First-principles data

binary-encounter-Bethe (BEB) theory on G0W0 levels//ωB97X-D3(BJ) gives gaseous Zr(NEtMe)4 (name: tetrakis(ethylmethylamido)zirconium (TEMAZ)) (remark: not checked against measurements) a Maxwellian-averaged ionization rate coefficient at an electron temperature of 2 eV of 2.3e-15 m³/s, a Maxwellian-averaged ionization rate coefficient at an electron temperature of 3 eV of 1.4e-14 m³/s, a Maxwellian-averaged ionization rate coefficient at an electron temperature of 5 eV of 8.1e-14 m³/s and a Maxwellian-averaged ionization rate coefficient at an electron temperature of 10 eV of 3.9e-13 m³/s.

binary-encounter-Bethe (BEB) theory on G0W0 levels//ωB97X-D3(BJ) predicts that gaseous AlMe(CF3) (name: methyl(trifluoromethyl)aluminium) (remark: not checked against measurements) has a Maxwellian-averaged ionization rate coefficient at an electron temperature of 2 eV of 2.9e-16 m³/s, a Maxwellian-averaged ionization rate coefficient at an electron temperature of 3 eV of 2.1e-15 m³/s, a Maxwellian-averaged ionization rate coefficient at an electron temperature of 5 eV of 1.3e-14 m³/s and a Maxwellian-averaged ionization rate coefficient at an electron temperature of 10 eV of 6.9e-14 m³/s.

binary-encounter-Bethe (BEB) theory on G0W0 levels//ωB97X-D3(BJ) predicts that gaseous HfBr(NMe2) (name: bromo(dimethylamido)hafnium) (remark: not checked against measurements; the spin-orbit correction may lower a closed shell slightly too much) has a Maxwellian-averaged ionization rate coefficient at an electron temperature of 2 eV of 2e-15 m³/s, a Maxwellian-averaged ionization rate coefficient at an electron temperature of 3 eV of 9.8e-15 m³/s, a Maxwellian-averaged ionization rate coefficient at an electron temperature of 5 eV of 4.3e-14 m³/s and a Maxwellian-averaged ionization rate coefficient at an electron temperature of 10 eV of 1.7e-13 m³/s.

binary-encounter-Bethe (BEB) theory on G0W0 levels//ωB97X-D3(BJ) predicts that gaseous HNEtMe (name: ethylmethylamine) (remark: not checked against measurements) has a Maxwellian-averaged ionization rate coefficient at an electron temperature of 2 eV of 2.6e-16 m³/s, a Maxwellian-averaged ionization rate coefficient at an electron temperature of 3 eV of 2.1e-15 m³/s, a Maxwellian-averaged ionization rate coefficient at an electron temperature of 5 eV of 1.4e-14 m³/s and a Maxwellian-averaged ionization rate coefficient at an electron temperature of 10 eV of 7.8e-14 m³/s.

binary-encounter-Bethe (BEB) theory on G0W0 levels//ωB97X-D3(BJ) gives gaseous YCl2(NHMe) (name: dichloro(methylamido)yttrium) (remark: not checked against measurements) a Maxwellian-averaged ionization rate coefficient at an electron temperature of 2 eV of 4.9e-16 m³/s, a Maxwellian-averaged ionization rate coefficient at an electron temperature of 3 eV of 4.1e-15 m³/s, a Maxwellian-averaged ionization rate coefficient at an electron temperature of 5 eV of 2.6e-14 m³/s and a Maxwellian-averaged ionization rate coefficient at an electron temperature of 10 eV of 1.3e-13 m³/s.

binary-encounter-Bethe (BEB) theory on G0W0 levels//ωB97X-D3(BJ) predicts that gaseous Ti(OH)4 (name: tetrahydroxotitanium) (remark: not checked against measurements) has a Maxwellian-averaged ionization rate coefficient at an electron temperature of 2 eV of 1.6e-16 m³/s, a Maxwellian-averaged ionization rate coefficient at an electron temperature of 3 eV of 1.6e-15 m³/s, a Maxwellian-averaged ionization rate coefficient at an electron temperature of 5 eV of 1.2e-14 m³/s and a Maxwellian-averaged ionization rate coefficient at an electron temperature of 10 eV of 7.1e-14 m³/s.

binary-encounter-Bethe (BEB) theory on G0W0 levels//ωB97X-D3(BJ) predicts that gaseous Re(OH)3 (name: trihydroxorhenium) (remark: not checked against measurements) has a Maxwellian-averaged ionization rate coefficient at an electron temperature of 2 eV of 8.1e-16 m³/s, a Maxwellian-averaged ionization rate coefficient at an electron temperature of 3 eV of 4.5e-15 m³/s, a Maxwellian-averaged ionization rate coefficient at an electron temperature of 5 eV of 2.2e-14 m³/s and a Maxwellian-averaged ionization rate coefficient at an electron temperature of 10 eV of 9.5e-14 m³/s.

binary-encounter-Bethe (BEB) theory on G0W0 levels//ωB97X-D3(BJ) gives gaseous Te(iPr)Cl (name: chloro(isopropyl)tellurium) (remark: not checked against measurements) a Maxwellian-averaged ionization rate coefficient at an electron temperature of 2 eV of 8.9e-16 m³/s, a Maxwellian-averaged ionization rate coefficient at an electron temperature of 3 eV of 5.7e-15 m³/s, a Maxwellian-averaged ionization rate coefficient at an electron temperature of 5 eV of 3.1e-14 m³/s and a Maxwellian-averaged ionization rate coefficient at an electron temperature of 10 eV of 1.4e-13 m³/s.